Simulation summary

| Crystal | Space group | Case | Theory | Remark | Result |
|---|---|---|---|---|---|
| IGZO | R3m | In vacancy, ordered host, defect charge -3, defect density 1E20/cm³, carrier scattering of phonons omitted, direction-averaged | r2SCAN + T-matrix and Boltzmann transport | this method missed its lab check on dopants that give free carriers; the defect's scattering is probably a little low; the real, disordered material conducts heat much less well; a lower structure may have been missed; this charge state may not be the stable one | lattice thermal conductivity at 300 K (free paths limited by boundaries to 20 nm) 4.48 W/(m K); lattice thermal conductivity at 300 K (free paths limited by boundaries to 100 nm) 7.12 W/(m K); lattice thermal conductivity at 300 K (free paths limited by boundaries to 1000 nm) 11.4 W/(m K) |
| CH2N adsorbed on Si/Ti-terminated C54-TiSi2(131) (axes a < b < c) | - | - | r2SCAN+rVV10//rev-vdW-DF2 | the same calculation in rev-vdW-DF2 missed its lab check | formation energy (against CH4(g), NH3(g) and H2(g)) 0.30 eV |
| clean cubic TaN(100) in a distorted geometry | - | O atom (in CHO2; bonded to C, and to Ta of the surface; one of 2 alike) of reacted HCOOH (split into CHO2 (on Ta) and H (on N)), surface coverage 0.65 nm⁻² | PBEsol ΔSCF on r2SCAN+rVV10 geometries | its lab check passed, but had no case like this; the thin slab distorts; the surface is metastable, as it has a lower form; the slab is probably too thin, so it may be 0.4 eV off; other products may be lower | core-level O 1s binding energy (from the Fermi level, calibrated to one measured line) 532.59 eV |
| adsorbate-free W(110) | - | N atom (in C8H23N4Ti; bonded to 2 C and Ti, and to W of the surface; one of 3 alike) of reacted Ti(NMe2)4 (split into C8H23N4Ti (on W) and H (on W)), surface coverage 0.88 nm⁻² | r2SCAN on r2SCAN+rVV10 geometries | other products may be lower | Bader charge of N (ground state) -1.31 e; Bader charge of N (with the core hole, counting its charge) -1.24 e; adsorbate's gain of Bader electrons with the core hole (which overstates the charge transfer) 0.79; range of the initial-state N 1s shifts over the like atoms (highest less lowest) 0.45 eV |
| zircon-type hafnium orthosilicate | - | manganese on the hafnium site, energetically preferred configuration in each charge state | DD-r2SCAN | the supercell may bias an open shell's anisotropy; not checked against measurements | lowest principal value of the elastic dipole (positive if it expands the crystal) (charge -2, Fermi level at the valence band top) 7.5 eV; middle principal value of the elastic dipole (positive if it expands the crystal) (charge -2, Fermi level at the valence band top) 7.5 eV; highest principal value of the elastic dipole (positive if it expands the crystal) (charge -2, Fermi level at the valence band top) 12.7 eV |
| zirconium trialuminide | Pm-3m | nitrogen interstitial | LAK + defect scattering theory | not checked against measurements | residual resistivity in the dilute limit 9.52 μΩ cm per at.% |
| hydroxylated m-ZrO2(-111) at a bridging OH coverage of 4.5 nm⁻² | - | O atom (bonded to Ru, and to Zr of the surface; one of 2 alike) of intact adsorbed RuO4, surface coverage 0.75 nm⁻² | HSE06 ΔSCF on r2SCAN+rVV10 geometries | not checked against measurements; a bond of the surface opens; less sure, as electrons probably drifted into a level that the hole pulls down | core-level O 1s binding-energy shift (relative to O bonded to Ru in gaseous RuO4) -3.94 eV |
| diamond cubic Si | Fd-3m | As on Si's site next to interstitial Cl, charge 0, atom: As with 6 Si at 2.37 to 2.94 Å and 1 Cl at 2.70 Å, part of the defect | HSE06 ΔSCF on r2SCAN geometries | such values missed their lab check; one k-point can split like atoms by about 0.3 eV | core-level As 3d binding-energy shift (relative to As on Si's site at charge +1) -1.48 eV |